{"compound": "HfZrO4", "space_group": "I41/a", "system": "point defect V(O)^0, 24-atom cell", "method": "HSE06@PBE", "calculated largest energy gap near the Fermi level [eV]": 3.366, "calculated ε(lowest unoccupied) − ε(highest occupied) [eV]": 1.870}
{"compound": "Al3GaPBi2Sb", "space_group": "Cm", "method": "PBEsol+D3", "remark": "doubtful: it includes the strain energy of another functional's geometry", "ΔE_mix vs. I-42m Ga4PBi2Sb and I-42m Al4PBi2Sb [meV per atom]": 2.636}
{"compound": "HfTa3Se3O5", "space_group": "Pmm2", "method": "DFT (PBEsol)", "ρ_calc [g/cm3]": 9.167, "mean nearest-neighbour distance [Å]": 2.152, "lattice parameter along the a axis [Å]": 3.203, "cell parameter along the b axis [Å]": 6.627, "c-axis length [Å]": 8.862, "average distance d_avg from O to the 3 nearest atoms [Å]": 2.083}
{"compound": "HfSe2", "system": "point defect Pt(Hf) in a sheet, 1 in 12", "method": "DFT (PBEsol)", "remark": "doubtful", "substitutional energy [eV]": 3.5}